| crystal | space group | system | method | remark | result |
|---|---|---|---|---|---|
| H2 adsorbed on Si(100)-(2×1), with one F on each dimer atom | - | coverage 0.85 per nm², intact | r2SCAN+rVV10 | - | closest nonbonded contact between adsorbate H and surface F 2.63 Å; largest change in H-H bond length on adsorption 0.003 Å |
| Σ19 (532)[-111] symmetric tilt grain boundary in diamond-cubic Ge | - | - | DFT-r2SCAN | not checked against measurements; a lower structure may exist; may depend on the cell's size | σGB (grain boundary energy) 0.744 J/m²; excess volume normalized by grain boundary area 0.23 Å |
| oxygen vacancy in amorphous mixed Ga–Zn oxide, metal ratio Ga:Zn = 1:1 | - | 162-atom supercell, sample 7 | HSE06 (relaxed in HSE06) + transition-state theory with r2SCAN prefactors | a learned potential made the glass; not checked against measurements | base-10 logarithm of the defect diffusivity in cm²/s at 100 °C in the +2 charge state -24.2; base-10 logarithm of the defect diffusivity in cm²/s at 200 °C in the +2 charge state -19.2; base-10 logarithm of the defect diffusivity in cm²/s at 300 °C in the +2 charge state -16.1; base-10 logarithm of the defect diffusivity in cm²/s at 400 °C in the +2 charge state -13.9 |
| beta-Ga2O3 | C2/m | S migration by the interstitial mechanism, path: the lowest for long-range travel along one line, charge +2 | DFT-r2SCAN | a rival form or path lies close; not checked against measurements | volume of migration, defined as +∂Em/∂p -4.1 Å³; slope of migration energy vs. tensile biaxial strain in the (001) plane 159 meV/%; slope of the hopping barrier versus tensile strain for uniaxial loading along [100] 63 meV/% |